Simulation summary

crystal  space group  system  theory  remark  result
Ti3VWC5  R3m  neutral Ti vacancy (site 3 of 3), 40-atom cell  DFT (r2SCAN)  doubtful: the average over energy may be far from the value at the Fermi level itself, and can even change the other way  DOS near E_F (about ±0.4 eV) 0.303 states/eV per atom
Al₆CoCu₃Ni₂  Cmmm  gold substituting for nickel (Au_{Ni}), 1-in-4 replacement  DFT-PBEsol  doubtful  cell spin magnetic moment 0.638 μB; maximum local spin moment 0.293 μB